WGeSi (space group I4mm), neutral W vacancy, 27-atom cell, from the pure elements; PET-OMat-S (machine-learned potential); ΔE<sub>f</sub>: 2.40 eV
MgZnSiGeO6 (space group R3); r2SCAN meta-GGA (remark: doubtful: it includes the strain energy of another functional's geometry); enthalpy of mixing ΔH<sub>mix</sub> from the R3 end members MgZnSi<sub>2</sub>O<sub>6</sub> and MgZnGe<sub>2</sub>O<sub>6</sub>: 7.303 meV atom⁻¹
β-Si3N4 (space group P63/m), Ga substituting for Si, 1 in 12; DFT (PBE) (remark: doubtful); total spin magnetic moment of the cell: 0.364 μ_B; largest atomic spin magnetic moment: 0.147 μ_B
sodium chloride, neutral interstitial Cu, 32-atom host supercell, Na-rich regime; DFT (PBE); ΔE<sub>f</sub>: 4.27 eV